r2SCAN with spin-orbit coupling predicts that SrPb3S4 (Pm-3m) has a r2SCAN valence-band split-off energy of 0.008 eV, a spin splitting at the top of the valence band with the r2SCAN meta-GGA of 0.000 meV, a Rashba parameter at the VBM (r2SCAN) of 0.00 eV Å, a r2SCAN spin splitting at the conduction band minimum of 0.000 meV and an α$_R$ (CBM, r2SCAN) of 0.00 eV Å.

r2SCAN with spin-orbit coupling predicts that Mg$_7$LaRbAs$_6$ (R3) has a r2SCAN valence-band split-off energy of 0.267 eV, a spin splitting at the top of the valence band with the r2SCAN meta-GGA of 5 meV, a Rashba parameter at the VBM (r2SCAN) of 0.14 eV Å, a fraction of the valence-band-edge spin texture along a single axis (r2SCAN) of 46 % and an overall uniaxial spin fraction at the valence band maximum in r²SCAN of 38 %.

r2SCAN with spin-orbit coupling predicts that RhZrAs (F$\bar{4}$3m) has a r2SCAN valence-band split-off energy of 0.165 eV, a spin splitting at the top of the valence band with the r2SCAN meta-GGA of 1 meV, a r2SCAN spin splitting at the conduction band minimum of 0.000 meV and a valley splitting Δ$_v$ of the valence band edge at the r²SCAN level of 0.000 meV.

r2SCAN with spin-orbit coupling gives cubic AlSb a r2SCAN valence-band split-off energy of 0.657 eV, a spin splitting at the top of the valence band with the r2SCAN meta-GGA of 0.000 meV, a r2SCAN spin splitting at the conduction band minimum of 0.000 meV and a valley splitting Δ$_v$ of the valence band edge at the r²SCAN level of 0.000 meV.

r2SCAN with spin-orbit coupling gives zinc-blende CdTe a r2SCAN valence-band split-off energy of 0.834 eV, a spin splitting at the top of the valence band with the r2SCAN meta-GGA of 0.000 meV, a r2SCAN spin splitting at the conduction band minimum of 0.000 meV, an α$_R$ (CBM, r2SCAN) of 0.00 eV Å and a valley splitting Δ$_v$ of the valence band edge at the r²SCAN level of 0.000 meV.

r2SCAN with spin-orbit coupling predicts that LiAg3I4 (P-43m) has a r2SCAN valence-band split-off energy of 0.618 eV, a spin splitting at the top of the valence band with the r2SCAN meta-GGA of 3 meV, a r2SCAN spin splitting at the conduction band minimum of 0.000 meV, an α$_R$ (CBM, r2SCAN) of 0.00 eV Å and a valley splitting Δ$_v$ of the valence band edge at the r²SCAN level of 0.000 meV.